Computed values

DD-PBE0 on HSE06 geometries run on alpha-quartz SiO₂ in P3₂21, substitutional N impurity at the O site paired with Cu at an interstitial site, spin-1/2 center with charge -1 and roughly C1 symmetry (remark: this charge is never the stable one) finished: net unpaired spin on all copper atoms combined = 0.30 electrons, net unpaired spin on all nitrogen atoms combined = 0.03 electrons, net unpaired spin on all oxygen atoms combined = 0.40 electrons, net unpaired spin on all silicon atoms combined = 0.27 electrons
PBEsol (partly with r²SCAN force constants) + T-matrix and Boltzmann transport run on 4H-SiC in P6₃mc, substitutional P impurity at the C site, 4H polytype, quasicubic carbon site, +1 charge state, defect density 1 × 10²⁰ cm⁻³, without phonon-electron scattering (remark: the same calculation in r2SCAN missed its lab check on dopants that give free carriers) finished: avg. phonon-defect scattering rate (ΔM only, f = 2 THz) = 0.039 ns⁻¹, avg. phonon-defect scattering rate (ΔM only, f = 3 THz) = 0.21 ns⁻¹, avg. phonon-defect scattering rate (ΔM only, f = 4 THz) = 0.78 ns⁻¹, avg. phonon-defect scattering rate (ΔM only, f = 6 THz) = 6.4 ns⁻¹, avg. phonon-defect scattering rate (ΔM only, f = 8 THz) = 29 ns⁻¹, avg. phonon-defect scattering rate (ΔM only, f = 12 THz) = 15 ns⁻¹